Simulation summary

| crystal | space group | system | method | remark | result |
|---|---|---|---|---|---|
| gas-phase ion-pair formation e⁻ + SnH3(OMe) → SnH3⁻ + OCH3⁺ (rearranged) + e⁻ | - | - | r²SCAN-D4//ωB97X-D3(BJ) | not checked against measurements | thermochemical threshold energy at 0 K 8.62 eV |
| Si substituting for W at the tetragonal WSi2(110)/Ti-terminated TiN(111) coincidence interface | - | single antisite per 0.71 nm², domain-matched 4:9 in surface cells, rotated 0.2°, residual strain of 1.2% and 0.4% in the TiN | r2SCAN | not checked against measurements; an idealized interface, with no sites tried inside the TiN | segregation energy from a substitutional site in bulk WSi2 (negative if bound) (most stable site) -4.19 eV |
| Mn–Cu pair (neutral atoms, isolated) | - | interaction energy as a fraction of the bare internuclear repulsion, lowest state identified | scalar-relativistic r²SCAN | not checked against measurements | screening function (0.25 Å apart) 0.187; screening function (0.3 Å apart) 0.145; screening function (0.35 Å apart) 0.115; screening function (0.4 Å apart) 0.0932; screening function (0.45 Å apart) 0.0721; screening function (0.5 Å apart) 0.0560 |
| c-CeO2(111) (fluorite, Fm-3m, free-standing slab, 2 cation layers) | - | unpassivated | r²SCAN+rVV10 | not checked against measurements | spacing between cation layers 1 and 2 (counted from the surface, mean of both faces) 3.091 Å |
| the gas-phase dissociative electron attachment e⁻ + InMe2(Me-amd) → InMe(Me-amd)⁻ + CH3 | - | Me-amd: N,N'-dimethylacetamidinato | ωB97M-V//ωB97X-D3(BJ) | not checked against measurements | thermochemical threshold energy at 0 K 1.61 eV |
| CHNH2 adsorbed on Ni(111) | - | - | r²SCAN+rVV10//rev-vdW-DF2 | the same calculation in rev-vdW-DF2 missed its lab check | formation energy (against CH4(g), NH3(g) and H2(g)) 1.22 eV |
| amorphous In-Ga-Zn oxide (In:Ga:Zn = 1:1:4) | - | Ga atom (neighbours O at 1.83, 1.84 and 1.84 Å; H at 1.65 Å; nearest metal Zn at 2.88 Å; 1.65 Å from the defect) at an O vacancy holding one H (charge -1; as H on metal; the missing O was bonded to 1 Ga and 2 Zn; nearest metals Ga at 1.9 Å, Zn at 2.0 Å, Zn at 2.5 Å, Zn at 3.5 Å and Zn at 3.6 Å) | LAK ΔSCF on r²SCAN geometries | not checked against measurements; a learned potential made the glass; metals trap two of the electrons, and in HSE06 such forms are almost never as stable as charge +1; includes a lasting rearrangement of the glass; without the cell's charged background, about 0.2 eV higher per unit of positive charge | core-level Ga 2p binding-energy shift (relative to its element's mean in the defect-free film) 0.13 eV |
| monoclinic IGZO | P2/m | vacancy–H complex (V_Zn–H_i), cation-ordered structure, total magnetic moment 1 μB for q = +2 and 0 μB for q = +1 | DD-r²SCAN | the carrier changes its orbital on the way; such barriers missed their lab check, and real ones can be far lower | classical capture barrier from the configuration-coordinate curves (electron capture at charge +2) 0.64 eV; Marcus capture barrier (electron capture at charge +2) 0.85 eV; Marcus capture barrier (hole capture at charge +1) 0.01 eV |
| Si(111), with one H on each top Si atom, after replacing 2.6 H per nm² by Br | - | removal of one surface atom as SiBr(g), 1.15 nm² cell | HSE06//r²SCAN+rVV10 | not checked against measurements; an upper bound | removal energy (at the easiest site found, with any ligands taken from the surface) 6.27 eV |
| Σ41 (443)[1-10] symmetric tilt grain boundary in CsCl-type IrAl | - | - | PBEsol | not checked against measurements; may depend on the cell's size | work of separation 3.94 J/m² |
| polar orthorhombic (Pca21) Hf0.5Zr0.5O2 with Sn on 6.25% of the cation sites and uncompensated vacancies on 1.56% of the O sites | - | stress-free, one quasi-random Hf15Zr15Sn2O63 cell, uniform polarization reversal with the polar and spacer layers swapping roles | r²SCAN+rVV10 | this method missed its lab check; another path to the same state is lower; real films switch at far lower fields | intrinsic coercive field from the path's steepest slope (forward) 14.0 MV/cm; intrinsic coercive field from the path's steepest slope (backward) 12.3 MV/cm |
| polar orthorhombic (Pca21) Hf0.5Zr0.5O2 with Al on 6.25% of the cation sites, Sc on 6.25% of the cation sites and compensating vacancies on 3.12% of the O sites | - | stress-free, one quasi-random Hf14Zr14Al2Sc2O62 cell, lowest unconstrained path found for polarization reversal in 32 formula units | r²SCAN+rVV10 | not checked against measurements; a more distorted form of the stress-free polar phase is lower; its saddle is one of uniform reversal | switching barrier 45.6 meV per formula unit |